Calculated properties

Formula; Case; Functional; Remark; log10 of the first-order rate constant for reaction of the adsorbed species, in s⁻¹, at 250 °C
methylated amorphous SiO₂ with 2.8 Si-CH₃/nm² and 1.4 OH/nm² (model of SiOCH); "reaction O-H* + Ru(cymene)(chd) → O-Ru(chd)(cymene·H)* (Ru(cymene)(chd) = (1,3-cyclohexadiene)(p-cymene)ruthenium) at a full inhibitor layer of bis(dimethylamino)dimethylsilane (bound by SiMe2(NMe2)2 + H* → SiC4H12N* + C2H7N; 0.7 per nm²), A = 1.45 nm², P = 10 Pa"; transition-state theory on ωB97M-V//r2SCAN+rVV10; "not checked against measurements; an unconfirmed saddle; one patch of a glass that a learned potential made; the slab may have a lower form; with estimated vibrations"; -9.1